Calculated properties

β-Si₃N₄(0001) with NH₂ at 6.0 × 10¹⁴ cm⁻² and NH at 6.0 × 10¹⁴ cm⁻², reaction N-SiH2I* + NH2 → N-SiH2(NH2)* + I (ligand's substitution by a radical; following N-H* + SiH2I2 → N-SiH2I* + HI; the grafted Si is bonded to one NH of the surface), slab area 1.50 nm² per cell by RPBE//r2SCAN+rVV10 (remark: not checked against measurements; the products apart lie too high, without the free I atom's spin-orbit coupling) => reaction energy from separated reactants to separated products -0.94 eV, ΔE_des (gaseous product) 0.17 eV
amorphous In-Ga-Zn oxide (In:Ga:Zn = 2:1:2), O atom (bonded to 1 In, 1 Ga and 1 Zn; 2.91 Å from the defect) at interstitial H (charge -1; as H on metal; nearest metals Ga at 1.7 Å, In at 1.8 Å, Zn at 3.0 Å, In at 3.0 Å and Zn at 3.1 Å) by HSE06 on r2SCAN geometries (remark: such values missed their lab check; a learned potential made the glass; usually not the lowest form at this charge; includes a lasting rearrangement of the glass) => NQCC C_Q for ¹⁷O 5.88 MHz
clean Pt(111), Cl atom (bonded to 3 Pt of the surface; one of 2 alike) of the adsorbed product of the step TiCl3* → TiCl2* + Cl* (earlier: TiCl4 dissociates at its bond to Cl), areal coverage of 0.94 per square nanometer by RPBE ΔSCF on r2SCAN+rVV10 geometries (remark: not checked against measurements; the program warned about the relaxation's electronic state; the product may have lower forms) => Cl 2p3/2 BE shift (after adding the work function of the surface without adsorbates, reference: Cl attached to Ti in TiCl₄ vapor) -1.98 eV
cubic Al₄Sb₃As [P-43m, #215], Naᵢ, ordered alloy, elemental reference states for all atomic chemical potentials by r2SCAN+rVV10 with HSE06 band edges (remark: a lower state may be missing; not checked against measurements) => defect formation energy at mid-gap -0.14 eV, ground-state defect charge for EF − EV = Eg/2 1 e
SiO₂(101) (α-cristobalite) terminated by 2.4 OH and 2.4 trimethylsilyloxy groups per nm², band of the Hf-Cl stretch of Cl bonded to Hf (2 modes per cell) at the reacting site after the step O-H* + HfCl4 → O-HfCl3* + HCl, supercell cross-section 1.6 nm² by DFT (PBEsol) (remark: such values missed their lab check in r2SCAN+rVV10; one of several forms of this termination; the product may have lower forms; less sure, as it couples to atoms that were held) => harmonic freq. (intensity-weighted avg.) 380 1/cm
monoclinic hafnium oxide [P2₁/c, #14], Zr(Hf)–Nᵢ pair, charge +1, atom: N with 2 O at 1.46 to 1.51 Å, 1 Zr at 2.16 Å and 1 Hf at 2.45 Å, part of the defect by HSE06 ΔSCF on r2SCAN geometries (remark: such values missed their lab check) => N 1s binding energy minus that of nitrogen substituting for oxygen in charge state -1 5.74 eV
Si(100)-(2×1), with one H on each dimer atom, reaction Si-H* + SiH3(NSi2H6) → Si-NSi2H6* + SiH4 (ligand's swap with surface hydrogen), 1.18 nm² cell by transition-state theory on HSE06-D3(BJ)//r2SCAN+rVV10 with a ωB97M-V cluster correction (remark: not checked against measurements) => log10 of the reaction rate per free site (s⁻¹) from the gas phase at 1 Torr and 100 °C -16.6, log10 of the reaction rate per free site (s⁻¹) from the gas phase at 1 Torr and 200 °C -13.3, log10 of the reaction rate per free site (s⁻¹) from the gas phase at 1 Torr and 300 °C -11.1, log10 of the reaction rate per free site (s⁻¹) from the gas phase at 1 Torr and 400 °C -9.6, log10 of the rate constant (s⁻¹) for reaction from the adsorbed state at 100 °C -11.8, log10 of the rate constant (s⁻¹) for reaction from the adsorbed state at 200 °C -7.0
gas-phase protolysis ScCp2Cl + HCl → ScCpCl2 + CpH by ωB97X-D3(BJ) => molar reaction entropy ΔrS at T = 298 K and p = 1 bar 44.9 J/(mol K), ZPE contribution to the enthalpy of reaction 6.7 kJ/mol
cubic carbon [Fd-3m, #227], vanadium at a substitutional site, charge 0, spin 1/2, about D2d symmetry, nucleus: C with 4 C at 1.54 to 1.56 Å, 2.96 Å from the atom with the most spin, mean of 8 alike by r2SCAN on HSE06 geometries (remark: in a test radical the isotropic part was over 25% off the all-electron value) => isotropic HFCC for ¹³C 0.30 MHz, ¹³C anisotropic hyperfine parameter b (A∥ = a + 2b) 0.79 MHz
bare NiSi (010) substrate (Pnma axes, b < a, c), surface Si atom (bonded to 4 Ni, and to S of the adsorbate; level with the adsorbate-free surface's top heavy atom) beside reacted BuSH (split into C4H9S (on Si) and H (on Si)), areal coverage of 0.89 per square nanometer by r2SCAN on r2SCAN+rVV10 geometries (remark: the thin slab distorts; the surface is metastable, as it has a lower form; other products may be lower) => ground-state q_Bader(Si) 0.71 e, final-state partial charge on Si from Bader analysis, including the charge of the core hole -0.10 e
amorphous ternary oxide containing indium and zinc in a mole ratio of 1 to 1, nearest metal to an H on metal at an O vacancy holding one H (charge +1) by r2SCAN ΔSCF (remark: not checked against measurements; a learned potential made the glass; some sites aren't minima in HSE06; some sites include a lasting rearrangement of the glass) => Zn 2p XPS BE shift variability between sites where the probed atom is Zn (1 SD, n = 14) 0.22 eV
rock salt Al0.75Sc0.25N with Zn on 8.33% of the cation sites and Zr on 8.33% of the cation sites, stress-free, one quasi-random Al28Sc12Zr4Zn4N48 cell by r2SCAN meta-GGA (remark: not checked against measurements) => a-axis lattice parameter 4.257 Å
RhCl(CO)₂* → RhCl(CO)* + CO* on Al/Rh-terminated RhAl(110) with 15.8 Rh/nm² preadsorbed, cell cross-section 1.01 nm^2 by RPBE//rev-vdW-DF2 (remark: the surface itself rearranges; the clean surface's value is doubtful) => difference in gas-referenced transition-state energy between the covered and clean surfaces (covered − clean) -0.60 eV
antipolar orthorhombic (Pbca) ZrO2 with Ca on 6.25% of the cation sites and compensating vacancies on 3.12% of the O sites, clamped to the polar phase's (001) plane at -2% biaxial strain, in its own lowest orientation, one quasi-random Zr30Ca2O62 cell by r2SCAN+rVV10 => effective CN of Ca 5.8, mean bond distance of Ca to its bonded neighbours 2.311 Å, effective CN of Zr 6.6, mean bond distance of Zr to its bonded neighbours 2.139 Å, effective CN of O 3.4, mean bond distance of O to its bonded neighbours 2.142 Å
amorphous In-Ga-Zn oxide (In:Ga:Zn = 4:1:1), In atom (bonded to 6 O; 3.53 Å from the defect) at interstitial H (charge -1; as a hydroxyl; nearest metals Zn at 2.4 Å, In at 2.6 Å, In at 2.7 Å, In at 3.0 Å and In at 3.3 Å) by r2SCAN meta-GGA (remark: not checked against measurements; a learned potential made the glass; metals trap two of the electrons, and in HSE06 such forms are almost never as stable as charge +1; includes a lasting rearrangement of the glass; without the cell's charged background, about 0.2 eV higher per unit of positive charge; with the core hole its sign may differ) => In 1s binding energy shift in the initial-state approximation, relative to the In mean in the pristine film -0.23 eV, initial-state In 1s core-level binding energy shift relative to the same atom in the defect-free structure -0.16 eV
Nb₂O₅ (amorphous), one H2O molecule, energetically preferred site in one glass model, centered 1.66 Å from the nearest atom of the unperturbed network, closest approach H–O at 1.54 Å, guest at rest by r2SCAN+rVV10 (remark: a learned potential made the glass; bonds of the glass change; for the intact gas, which may also react with the glass; counted from a lower form of the glass) => highest harmonic frequency of the guest (host atoms fixed) 3660 1/cm, 2nd highest harmonic frequency from the guest-only partial Hessian 2720 1/cm, 3rd highest guest harmonic frequency in the frozen-host approximation 1570 1/cm, 4th largest harmonic wavenumber of the guest species with the host immobilized 910 1/cm, 5th largest harmonic wavenumber of the guest species with the host immobilized 800 1/cm, 6th largest harmonic wavenumber of the guest species with the host immobilized 520 1/cm
otherwise clean InN(11-20), reaction H2(g) + Cl* → H* + HCl(g) (exchange with a surface group; the molecule's H atom bonds to the surface group's Cl atom, and the rest of the molecule stays on the surface) at a surface In atom, a neighbouring N bears H, 1.40 nm² cell by r2SCAN+rVV10 (remark: not checked against measurements; the saddle covers only part of the step) => Ea from the adsorbed state 0.75 eV, transition-state energy relative to the separated reactants 0.61 eV, ΔE‡_overall, largest rise from any state to a subsequent one, desorption step included 1.43 eV
the reaction CH2CCH* → CH2C* + CH* on Al/Ru-terminated RuAl(110) by harmonic transition-state theory on optB88-vdW//rev-vdW-DF2 (remark: the same calculation in rev-vdW-DF2 missed its lab check on barriers) => log10(kf/s⁻¹) at 200 °C 3.8, log10(kf/s⁻¹) at 300 °C 5.4, log10(kf/s⁻¹) at 400 °C 6.6, log₁₀(k_−1/s⁻¹), reverse step, per site with θ = 1 for each reacting adsorbate, T = 300 °C 0.8
SiH₂Cl₂(ads) → SiHCl₂(ads) + H(ads) on iPr-dad-precovered (0.6 nm⁻²) Co/Si-terminated CoSi(100), 1.56 nm² cell, iPr-dad: 1,4-diisopropyl-1,4-diazabutadiene by r2SCAN+rVV10//rev-vdW-DF2 (remark: not checked against measurements; the energy of spin polarization is rev-vdW-DF2's; an adsorbed state may be short-lived; the slab's lower magnetic state isn't used) => reaction energy with each species adsorbed separately -0.26 eV
cubic Al₃InP₄ [P-43m, #215], Al-site vanadium, ordered alloy by r2SCAN with HSE06 band edges (remark: such peaks were too low in GaN; this method missed its lab check on levels) => PL band maximum ħω_max for radiative capture of a CBM electron in charge state +1 1.74 eV
tetragonal niobium arsenide [I4₁md, #109], self-supporting film (orientation (001), thickness 2.95 nm), 20 atomic layers thick, inequivalent surfaces, Nb-terminated top covered by an ordered nitrogen overlayer at 8.3 atoms nm⁻², T = 300 K, current ∥ the less conductive in-plane ⟨100⟩ axis by PBEsol on rescaled r2SCAN geometries (remark: not checked against measurements) => ballistic conductance per unit width G/W 7.63 G₀/nm, Sharvin conductance per unit cross section GSh/A 0.202 ×10¹⁵ S/m², ballistic conductance per unit area relative to bulk 3.72, conductivity normalised by its bulk value at the same constant τ 3.04, ballistic conductance normalised by that of the bare film for the same transport direction 0.858
amorphous ternary oxide containing indium and gallium in a mole ratio of 1 to 2, Ga atom (bonded to 6 O; 3.69 Å from the defect) at an O vacancy holding two H (charge 0; as two H on metals; the missing O was bonded to 3 Ga; nearest metals Ga at 1.9 Å, Ga at 2.3 Å, Ga at 2.4 Å, Ga at 2.9 Å and Ga at 3.0 Å) by r2SCAN meta-GGA (remark: such values missed their lab check; a learned potential made the glass) => C_Q (e²qQ/h) of ⁷¹Ga -6.3 MHz, quadrupolar asymmetry 0.31
tungsten segregated at the Rh(111)∥TiN(001) coincidence interface, one solute atom per 1.00 nm², with TiN strained 2.4% and -0.8% to fit a 16:11 surface-cell match at 4.3° rotation by RPBE (remark: the same calculation in r2SCAN missed its lab check; an idealized interface, with no sites tried inside the TiN) => Rice-Wang ΔW_sep per solute, solute retained on the cleaved TiN surface (< 0 embrittling) 6.22 eV
the reaction NH* → H* + N* on Al/Ni-terminated NiAl(110) precovered with 7.5 Al(CH3) per nm², 0.94 nm² cell by r2SCAN+rVV10//rev-vdW-DF2 (remark: not checked against measurements; an adsorbed state may be short-lived) => reaction energy with each species adsorbed separately 0.78 eV
HCOOH* → HCOO* + H* on Rh(211) precovered with 1.7 hfac nm⁻², 1.78 nm² cell, hfac: hexafluoroacetylacetonate by rev-vdW-DF2 (remark: this method missed its lab check on clean surfaces' barriers; the layer has a lower arrangement that the search missed; the search may have missed a lower arrangement of the layer; the clean surface's cell may differ in width) => difference in gas-referenced transition-state energy between the covered and clean surfaces (covered − clean) 0.05 eV
reactant complex of the gas-phase protolysis Sc(MeCp)3 + HCOOH → Sc(HCOO)(MeCp)2 + MeCpH, singlet; MeCpH: 1-methylcyclopentadiene by PW6B95-D3(BJ)//ωB97X-D3(BJ) (remark: not checked against measurements) => enthalpy minus the summed enthalpies of the isolated reactants, all at 298 K -46.8 kJ/mol
hexagonal cobalt [P6₃/mmc, #194], Pᵢ diffusion, FM, fastest direction, parallel to the (001) plane, p(PH₃) = p(H₂) = 1 bar, dilute limit assumed, compound formation neglected by r2SCAN + harmonic transition-state theory on rescaled RPBE geometries and vibrations (remark: not checked against measurements; this functional tends to overestimate metals' moments) => base-10 logarithm of the permeability in atoms per meter per second at 100 °C -9.4, base-10 logarithm of the permeability in atoms per meter per second at 400 °C 5.3, base-10 logarithm of the permeability in atoms per meter per second at 800 °C 12.4
hexagonal lanthanum oxide [P-3m1, #164], Auᵢ, lowest-energy state along the hop path by HSE06 hybrid DFT (remark: a rival form or path lies close; not checked against measurements) => V_rel (q = +1, EF = VBM) 30.7 Å^3, relaxation volume in charge state +1 with the Fermi level at the conduction band minimum 31.5 Å^3
(010) 180° DW in polar Pca21-phase Hf₀.₇₅₀Ce₀.₂₅₀O₂, tetragonal mode changing sign across the wall, no offset between polar layers, locally Pbca, one random occupation of a 168-site cell by r2SCAN on r2SCAN+rVV10 geometries (remark: not checked against measurements) => domain-wall energy -6 mJ/m²
cubic hafnium carbide [Fm-3m, #225], vacancy-mediated Pd diffusion, substitutional on the Hf site, paired with V_Hf by PBEsol on r2SCAN geometries (remark: the same calculation in r2SCAN missed its lab check; a lower path may be missing) => extrinsic diffusion activation energy (fixed vacancy concentration) 3.13 eV
α-beryllium oxide, Er(Be) by r2SCAN meta-GGA => nearest-neighbour Er–O distance, charge state +1 2.01 Å, Er dopant offset from the lattice site at q = +1 0.05 Å, nearest-neighbour Er–O distance, charge state 0 2.04 Å, Er dopant offset from the lattice site at q = 0 0.16 Å, nearest-neighbour Er–O distance, charge state -1 2.03 Å, Er dopant offset from the lattice site at q = -1 0.31 Å
gaseous BCl2(NHtBu), name: (tert-butylamino)dichloroborane by G0W0@ωB97X-D3(BJ)//ωB97X-D3(BJ) (remark: not checked against measurements) => binding energy of occupied level 18, counted from the highest, with levels of like energy grouped 22.8 eV, binding energy of occupied level 19, counted from the highest, with levels of like energy grouped 24.9 eV, binding energy of occupied level 20, counted from the highest, with levels of like energy grouped 25.1 eV, binding energy of occupied level 21, counted from the highest, with levels of like energy grouped 25.8 eV, binding energy of occupied level 22, counted from the highest, with levels of like energy grouped 28.6 eV